Computed values

| compound | space group | theory | remark | formation energy [eV/atom] |
|---|---|---|---|---|
| GaAlP2 | P-4m2 | PBE+D3(BJ) | - | -0.5 |
| PtGa4 | Ccce | DFT-r2SCAN | doubtful: this method may have relaxed the cell to another structure than the given one | -0.3 |
| Pb2InTaO6 | Pmm2 | rev-vdW-DF2 | - | -2.0 |
| Co7O12Pr | Immm | PBE+U | - | -1.6 |
| ordered Hf0.75Ti0.25N | Pm-3m | DFT-PBEsol | - | -1.9 |
| HgLi4Rh2Si | R3m | DFT (LDA) | - | -0.5 |
| ordered Cs1.5Rb0.5LiInCl6 | R3m | DFT-PBEsol | - | -1.7 |
| CoCu | Pm-3m | DFT-PBE | - | 0.3 |
| HfN4Nb3 | Pm-3m | r2SCAN+SOC | doubtful: it includes the strain energy of another functional's geometry | -1.3 |
| perovskite SrTaNO2 | I4/mcm | MACE-MPA-0 (machine-learned potential) | - | -2.5 |
| Pb3HfTi2O9 | P4/mmm | DFT-PBE | - | -2.3 |
| Na2TaNbO6 | C2 | revPBE | doubtful: it includes the strain energy of another functional's geometry | -2.4 |